Crystal & System & Functional & Remark & Result \\
\hline
bare NiSi(010), in the setting Pnma, whose b is the shortest axis & surface Ni atom (bonded to 4 Si, and to S of the adsorbate; 0.3 Å above the adsorbate-free surface's top heavy atom) beside intact adsorbed BuSH, coverage 0.89 per nm² & RPBE ΔSCF on r²SCAN+rVV10 geometries & its lab check passed, but had no case like this; the thin slab distorts; the surface is metastable, as it has a lower form; its calibration, in a metal, may not carry over; at best metastable, as a reacted form is lower & BE(Ni 2p3/2) relative to the Fermi edge with single-line experimental calibration 853.05 eV \\
hydroxyl-covered (0001) face of alpha-Al2O3 bearing 15.3 bridged OH groups per square nanometre & Ni atom (in C5H5Ni; bonded to 5 C, and to 3 O of the surface) of the adsorbed product of the step O-H* + NiCp2 → O-Ni(C5H5)* + CpH, adsorbate coverage of 0.73 per nm² & PBEsol ΔSCF on r²SCAN+rVV10 geometries & its lab check passed, but had no case like this; its calibration, in a metal, may not carry over; the product may have lower forms; about the mean of a spin-split line; functionals disagree widely; less sure for a transition metal in a compound & binding energy Eb of the nickel 2p3/2 level with respect to the vacuum level of the surface without adsorbates (calibrated to one measured line) 857.50 eV \\
β-Si3N4(0001) (6.0 NH2/nm², 6.0 NH/nm²) & Ni atom (in C5H5Ni; bonded to 2 C, and to 3 N of the surface) of the adsorbed product of the step N-H* + NiCp2 → N-Ni(C5H5)* + CpH, adsorbate coverage of 0.67 per nm² & HSE06 ΔSCF on r²SCAN+rVV10 geometries & its lab check passed, but had no case like this; its calibration, in a metal, may not carry over; the product may have lower forms; less sure, as electrons probably drifted into a level that the hole pulls down; functionals disagree widely; less sure for a transition metal in a compound & binding energy Eb of the nickel 2p3/2 level with respect to the vacuum level of the surface without adsorbates (calibrated to one measured line) 858.11 eV \\